Computed values

- a free-standing (110) film of 8 cation layers cut from monoclinic (P21/c) Hf0.5Zr0.5O2, Hf and Zr in alternate planes, with 3 HCl taken up on each face per 38 Å² cell: r²SCAN+rVV10 (remark: not checked against measurements; sensitive to the arrangement of H) mean bond distance of OH bridging 3 cations on the side with the lower vacuum level 2.26 angstrom, mean net charge per OH from Bader analysis (bound to 3 cations, lower-vacuum-level face) -0.67 e, average cation–H2O bond length for H2O coordinated to 1 cation on the lower-vacuum-level face 2.14 angstrom, average H2O Bader charge on the termination with the lower vacuum level (species bound to 1 cation) -0.01 e
- freestanding HfO2 membrane with (110) faces and 8 cation layers, derived from the monoclinic P21/c polymorph, with 3 HCl taken up on each face per 38 Å² cell: r²SCAN+rVV10 (remark: not checked against measurements) avg. M–OH bond length (surface OH, bound to 3 cations) 2.25 angstrom, mean net Bader charge of OH bridging 3 cations at the surface -0.67 e, ⟨M–H2O⟩ bond length for surface H2O on 1 metal center 2.14 angstrom, average net charge from Bader analysis of surface H2O coordinated to 1 metal center -0.01 e